DFT results

diamond cubic Si (space group Fd-3m), Mg on Si's site, charge 0, spin 1, about C3v symmetry, nucleus: Si with 4 Si at 2.34 to 2.36 Å, 5.78 Å from the atom with the most spin, mean of 3 alike by DD-PBE0 on HSE06 geometries -> integrated spin magnetization in the atom's Voronoi volume 0.009 electrons
gas-phase dissociation n-C3F7OCH3⁺ (in loosely held pieces) → CH3OCFCF2CF3 + F⁺, parent molecule: heptafluoropropyl methyl ether by ωB97M-V//ωB97X-D3(BJ) (remark: not checked against measurements) -> energy change on dissociation at 0 K 11.64 eV
W(110) (clean surface), N atom (in C8H23N4Ti; bonded to 2 C and Ti) of reacted Ti(NMe2)4 (split into C8H23N4Ti (on W) and H (on W)), at a coverage of 0.88/nm² by r²SCAN on r²SCAN+rVV10 geometries (remark: other products may be lower) -> initial-state Bader charge of N (no core hole) -1.24 e
the gas-phase dissociation SnFI3⁺ → SnI3 + F⁺ by ωB97M-V//ωB97X-D3(BJ) (remark: not checked against measurements) -> energy change on dissociation at 0 K 12.32 eV
amorphous mixed oxide of indium, gallium and zinc in the atomic proportions 4:1:1, O atom (bonded to 1 In and 2 Ga at 1.89 to 2.06 Å), non-defective cell, melt-quench realization 2 by HSE06 on r²SCAN geometries (remark: such values missed their lab check; a learned potential made the glass; the sign means little, as η is near 1) -> nuclear quadrupole coupling constant C_Q of ¹⁷O -4.80 MHz
pristine (111) face of Cu2O, ordered monolayer of the phosphonic acid C11H25O4P (R-PO(OH)2 → RPO3H* + H*, R = 11-hydroxyundecyl, H* on a surface anion), coverage 3.23 molecules nm⁻², 1 per surface cell by r²SCAN+rVV10 on rev-vdW-DF2 geometries (remark: this kind of calculation missed its lab check; such changes were mostly too negative; a non-stoichiometric surface may be more stable; includes a rearrangement of the surface) -> WF shift vs. uncoated substrate (flat-band vacuum-level step) -0.85 eV
amorphous mixed oxide of indium, gallium and zinc in the atomic proportions 4:2:3, O atom (bonded to 1 In, 1 Ga and 1 Zn; 3.68 Å from the defect) at interstitial H (charge -1; as a hydroxyl; nearest metals In at 2.3 Å, Zn at 2.5 Å, In at 2.6 Å, Zn at 2.8 Å and In at 2.9 Å) by r2SCAN (remark: such values missed their lab check; a learned potential made the glass; metals trap two of the electrons, and in HSE06 such forms are almost never as stable as charge +1; includes a lasting rearrangement of the glass) -> nuclear quadrupole coupling constant C_Q of ¹⁷O 5.57 MHz, asymmetry parameter η of the electric field gradient tensor 0.30
the gas-phase reaction AlBr → Al + Br by a collision-limit estimate on ωB97M-V//PBE0-D3(BJ) (remark: not checked against measurements) -> upper bound on log10(k∞/s⁻¹) at 200 °C -33.4, upper bound on log10(k∞/s⁻¹) at 300 °C -24.9, upper bound on log10(k∞/s⁻¹) at 400 °C -19.0
OH-covered a-SiO2 with 4.1 OH nm⁻², reaction O-H* + SiMe3(OEt) → O-SiMe3* + EtOH (first ligand exchange), in-plane supercell area 1.45 nm² by transition-state theory on ωB97M-V//r²SCAN+rVV10 (remark: r2SCAN+rVV10 missed its lab check on barriers; one patch of a glass that a learned potential made) -> common logarithm of the rate constant in s⁻¹ for the adsorbed reactant to cross the barrier at 100 °C -5.8, common logarithm of the rate constant in s⁻¹ for the adsorbed reactant to cross the barrier at 200 °C -2.1, common logarithm of the rate constant in s⁻¹ for the adsorbed reactant to cross the barrier at 300 °C 0.3, common logarithm of the rate constant in s⁻¹ for the adsorbed reactant to cross the barrier at 400 °C 2.0
vapor-phase conversion of RhCl(CO) into Rh(NH2)2Cl(CO) via N2H4 oxidative addition by PW6B95-D3(BJ)//ωB97X-D3(BJ) (remark: the same calculation in ωB97M-V missed its lab check on activation energies; part of the path wasn't followed, so the barrier may be higher; a far lower saddle may exist) -> transition-state enthalpy at 298 K (relative to the separated reactants, triplet path) 52.3 kJ/mol
bilayer of α-In2Se3-type In2S3 (fourfold side down) with its upper layer shifted 7/12 of the cell's long diagonal from AbBcA AcCbA stacking, sites lettered from the bottom, anions in capitals, AbBcA BaAcB is at 1/3 by r²SCAN+rVV10 (remark: not checked against measurements; rough, as the gap is nearly or fully closed; a layer's own planes slip at some shifts, so it may keep its form only by symmetry) -> energy relative to AbBcA BaAcB stacking 11.82 meV per unit cell, perpendicular distance between facing atomic planes of neighbouring layers 3.068 Å, potential step (top vacuum minus bottom vacuum) -3164.5 mV
InGaZnO4 (amorphous), random atom, defect-free by HSE06 ΔSCF on r²SCAN geometries (remark: not checked against measurements; a learned potential made the glass) -> O 1s core-level shift (CLS) from the mean O 1s binding energy of the defect-free film, averaged over the 3 sites with 2 In and 2 Zn nearest neighbours -0.39 eV, O 1s core-level shift (CLS) from the mean O 1s binding energy of the defect-free film, averaged over the 3 sites with 3 In and 1 Ga nearest neighbours 0.00 eV, O 1s core-level shift (CLS) from the mean O 1s binding energy of the defect-free film, averaged over the 5 sites with 3 In and 1 Zn nearest neighbours -0.11 eV, O 1s core-level shift (CLS) from the mean O 1s binding energy of the defect-free film, averaged over the 5 sites with 1 In and 2 Ga nearest neighbours 0.32 eV, O 1s core-level shift (CLS) averaged over the 3 sites with 1 In, 2 Ga and 1 Zn as bonded neighbours, referenced to the mean O binding energy in the defect-free film 0.43 eV, O 1s core-level shift (CLS) averaged over the 11 sites with 1 In, 1 Ga and 1 Zn as bonded neighbours, referenced to the mean O binding energy in the defect-free film -0.22 eV